| compound | case | theory | remark | result |
|---|---|---|---|---|
| β-Si3N4(0001) surface with 6.0 NH2/nm² and 6.0 NH/nm² | reaction N-H* + N-SiH2(NEt2)* → (N)2SiH2* + HNEt2 (later ligand exchange; following N-H* + SiH2(NEt2)2 → N-SiH2(NEt2)* + HNEt2; the grafted Si is bonded to one NH of the surface), 1.50 nm² cell | r²SCAN+rVV10 | this method missed its lab check on barriers | activation energy 1.90 eV; reverse barrier from the adsorbed products 1.60 eV |
| bare Mo(110) | reaction Mo(MeCp)(CO)2(NO) → Mo(MeCp)(CO)2* + NO* (Mo(MeCp)(CO)2(NO) = dicarbonyl(methylcyclopentadienyl)(nitrosyl)molybdenum), 1.12 nm² cell | optB88-vdW//r²SCAN+rVV10 | r2SCAN+rVV10 missed its lab check on barriers; the adsorbed molecule has a nearly broken bond | activation barrier from the adsorbed state 1.61 eV |
| α-cristobalite SiO2(101) with 4.9 × 10¹⁴ F atoms per cm² | ligand transfer F* + In(CH3)3 → CH3* + InF(CH3)2, which hands CH3 to a top Si atom (originally bonded to 3 O and 1 F), 1.63 nm² cell | rev-vdW-DF2//r²SCAN+rVV10 | r2SCAN+rVV10 missed its lab check on barriers | activation energy from the adsorbed state 0.85 eV; E_TS − E_separated reactants 0.49 eV; reverse barrier from the adsorbed products 1.14 eV; overall barrier including desorption (largest rise from any state to a later one) 0.85 eV |
| fluorinated monoclinic ZrO2(-111), with 18.0 F per nm² | ligand transfer F* + Sn(acac)2 → acac* + SnF(acac), which hands acac to a top Zr atom (originally bonded to 5 F and 3 O), 1.33 nm² cell | r²SCAN+rVV10 | this method missed its lab check on barriers; a lower path may exist; the saddle covers only part of the step; the starting site has a lower form; the surface is metastable, as it has a lower form | activation energy from the adsorbed state 0.16 eV; E_TS − E_separated reactants -0.62 eV; reverse barrier from the adsorbed products 1.22 eV; overall barrier including desorption (largest rise from any state to a later one) 1.16 eV |
| Si(100)-(2×1), with one OH and one H on each dimer, and every OH on the same side of the row | etch step (*Si)2(*SiH)Si(OH) + HF(g) → (*Si)2SiF(OH) + *SiH2 (HF breaking the Si-Si dimer bond), 1.18 nm² cell | ωB97M-V//r²SCAN+rVV10 with a CCSD(T) cluster correction | r2SCAN+rVV10 missed its lab check on barriers; a higher saddle may lie on the way; a lower path may exist | activation energy from the adsorbed state 2.17 eV; E_TS − E_separated reactants 1.51 eV; activation energy of the reverse reaction 3.01 eV |
| Co(0001) with 1.2×10¹⁴ cm⁻² Cl adsorbed on the terrace | etch step *Co + *Cl → CoCl(g) (the Co is an adatom, and takes Cl from the terrace), 0.84 nm² cell | rev-vdW-DF2//r²SCAN+rVV10 | not checked against measurements | activation energy 0.39 eV; reverse barrier from the adsorbed products 0.14 eV |
| F-terminated Si0.5Ge0.5(100)-(2×1) surface with one F per dimer atom | etch step F2(g) → F (on a further Ge) + F (on its neighbour Si and the site's own Ge), with the surface's Si-Ge (the named bond) parted (the first reaction of F2 near the Ge-Si back bond of (*Si)2(*SiF)GeF), at a site where one Si atom starts bonded to Si at 2.35, Ge at 2.39, Ge at 2.40, Ge at 2.40 Å, 1.22 nm² cell | rev-vdW-DF2//r²SCAN+rVV10 | r2SCAN+rVV10 missed its lab check on barriers; another bond may react more easily; one random arrangement of the alloy | activation energy from the adsorbed state 0.02 eV; E_TS − E_separated reactants -0.17 eV; activation energy of the reverse reaction 4.69 eV; overall barrier height, max(E_j − E_i) for state j after state i 0.02 eV |
| a-Al2O3 with a surface OH coverage of 7.2 per nm² | reaction [C6H5N]H* + Mo(NtBu)2(NMe2)2 → [C6H5N]Mo(NtBu)2(NMe2)* + HNMe2 (Mo(NtBu)2(NMe2)2 = bis(tert-butylimido)bis(dimethylamido)molybdenum) at a full inhibitor layer of aniline (bound by aniline + OH* → C6H6N* + H2O; 4.5 per nm²), less one molecule per cell,, 1.11 nm² cell | r²SCAN+rVV10 | not checked against measurements; crowded by its periodic images; one patch of a glass that a learned potential made; the slab has a lower form | activation barrier from the adsorbed state 2.64 eV |
| a-HfO2 with a surface OH coverage of 6.7 per nm² | reaction Hf(NEtMe)4 → HfC12H32N4(H)* (in which the surface's O-H bond parts, with what it took from the surface in brackets; Hf(NEtMe)4 = tetrakis(ethylmethylamido)hafnium) at a full inhibitor layer of trimethoxy(propyl)silane (bound by Si(nPr)(OMe)3 + H* → SiC5H13O2* + CH4O; 2.5 per nm²), less one molecule per cell,, 1.19 nm² cell | ωB97M-V//r²SCAN+rVV10 | not checked against measurements; crowded by its periodic images; one patch of a glass that a learned potential made | activation barrier from the adsorbed state 0.34 eV |
| Ge(111), with one H on each top Ge atom | etch step (*Ge)GeI3 → *GeI + GeI2(g) (GeI2 leaving), 1.25 nm² cell | HSE06-D3(BJ)//r²SCAN+rVV10 with a ωB97M-V cluster correction | r2SCAN+rVV10 missed its lab check on barriers | activation energy 1.08 eV; reverse barrier from the adsorbed products 0.82 eV; overall energy barrier (largest increase from any state to a subsequent one, including desorption) 1.08 eV |
| hydrogenated amorphous silicon carbonitride (a-SiCN:H, 39 at.% H, Si36N22C28H54 cell) | reaction Si-CH3 + H2O → Si-OH + CH4 of one molecule with one Si-CH3 bond, at the bond with the lowest transition state found | r²SCAN+rVV10 | barely checked against measurements; the glass is a bond-switching model; probably about 0.2 eV too low, to judge by coupled cluster on molecules | activation energy relative to the molecule's lowest-energy state next to the bond 1.91 eV |
| model native oxide of W: a-WO3, 4.1 OH nm⁻² | reaction HfCp(OMe)3 → Hf(C5H5)(OMe)2* + OMe* (HfCp(OMe)3 = (cyclopentadienyl)trimethoxohafnium), 1.46 nm² cell | HSE06-D3(BJ)//r²SCAN+rVV10 | r2SCAN+rVV10 missed its lab check on barriers; a lower path may exist; a structure isn't fully relaxed; one patch of a glass that a learned potential made; other bonds change too; the adsorbed molecule has a nearly broken bond | activation barrier from the adsorbed state 0.34 eV |
| a-Ta2O5 with a surface OH coverage of 4.7 per nm² | reaction HfCl4 → HfCl3* + Cl*, 1.27 nm² cell | ωB97M-V//r²SCAN+rVV10 | r2SCAN+rVV10 missed its lab check on barriers; an unconfirmed saddle; one patch of a glass that a learned potential made; the slab has a lower form | activation barrier from the adsorbed state 0.66 eV; energy of the transition state with respect to the separated reactants -1.71 eV |
| clean TiSi2(001) with the C54 structure | reaction butanal → C4H7O* + H* (by C-H scission), 1.57 nm² cell | optB88-vdW//r²SCAN+rVV10 | r2SCAN+rVV10 missed its lab check on barriers; other bonds change too; the adsorbed molecule has a nearly broken bond; the slab has a lower form | activation barrier from the adsorbed state 0.79 eV |
| Si(001)-(2×1)-H surface, one C atom located just below the surface reaction site | reaction H* + H* → H2(g) (recombinative desorption) at the two atoms of one dimer (Si-H and Si-H), 2.36 nm² cell | RPBE//r²SCAN+rVV10 | r2SCAN+rVV10 missed its lab check on barriers | activation energy 2.50 eV; reverse barrier from the adsorbed products 0.61 eV |
| clean TiN(100) | reaction NMe3 → C3H8N* + H* (by C-H scission, on the surface's metal atoms; NMe3 = trimethylamine), 1.16 nm² cell | RPBE//r²SCAN+rVV10 | r2SCAN+rVV10 missed its lab check on barriers | activation barrier from the adsorbed state 2.08 eV; energy of the transition state with respect to the separated reactants 2.16 eV |
| unpassivated Cu(111) surface | reaction Ti(NMe2)4 → Ti(NMe2)3* + NMe2* (dissociative adsorption), 0.88 nm² cell | r²SCAN+rVV10 | this method missed its lab check on barriers; crowded by its periodic images | activation energy from the adsorbed state 0.68 eV; E_TS − E(separated reactants) -0.85 eV; activation energy of the reverse reaction 0.34 eV; overall kinetic barrier (largest cumulative energy climb between any state and a later one) 0.68 eV |
| (001) SnF4 surface | ligand transfer F* + SiHCl(CH3)2 → Cl* + SiHF(CH3)2, which hands Cl to a top Sn atom (originally bonded to 6 F), 1.65 nm² cell | RPBE//r²SCAN+rVV10 | r2SCAN+rVV10 missed its lab check on barriers; a higher saddle may lie on the way | activation energy from the adsorbed state 0.96 eV; E_TS − E_separated reactants 0.93 eV; reverse barrier from the adsorbed products 1.26 eV |
| GaN(0001) surface with hydrogen adatoms | reaction Mg(C5H5)2(g) + H* → MgC5H5* + C5H6(g) (exchange with a surface group; the molecule's C atom bonds to the surface group's H atom, and the rest of the molecule stays on the surface) at a surface Ga atom, H on three top atoms in four, 1.05 nm² cell | r²SCAN+rVV10 | not checked against measurements; crowded by its periodic images; other bonds change too | activation energy from the adsorbed state 1.40 eV; E_TS − E(separated reactants) 0.34 eV; reverse barrier (from the adsorbed state) 0.70 eV |
| a-TiO2 with a surface OH coverage of 4.1 per nm² | reaction O-H* + MoO2(acac)2 → O-MoO2(acac)* + Hacac (MoO2(acac)2 = bis(acetylacetonato)dioxomolybdenum), 1.46 nm² cell | rev-vdW-DF2//r²SCAN+rVV10 | r2SCAN+rVV10 missed its lab check on barriers; a lower path may exist; a lower, reacted state exists; one patch of a glass that a learned potential made; the saddle may be that of another motion | activation barrier from the adsorbed state 0.83 eV |
| amorphous MoO3 with 4.1 OH per nm² (a model of molybdenum's native oxide) | reaction C3H9OSi* + H2 → C3H10OSi + H* at a full inhibitor layer of (dimethylamino)trimethylsilane (bound by SiMe3(NMe2) + H* → SiC3H9* + C2H7N; 2.7 per nm²), 1.46 nm² cell | rev-vdW-DF2//r²SCAN+rVV10 | r2SCAN+rVV10 missed its lab check on layers' densities and losses; a higher saddle may lie on the way; one patch of a glass that a learned potential made | activation barrier from the adsorbed state 1.24 eV; energy of the transition state with respect to the separated reactants 1.26 eV |